Calculated properties

We ran DFT (r2SCAN) on InGaAl4N3P3 (Cm) (-3% uniaxial deformation along [100]) and found that its lowest optical phonon frequency at Γ (imaginary shown as negative) is 97.25 1/cm.
We ran SevenNet-l3i5+D3(BJ) (machine-learned potential) on Ba2ZnO2ClBr (I4mm) and found that its lowest optical phonon frequency at Γ (imaginary shown as negative) is 66.07 1/cm.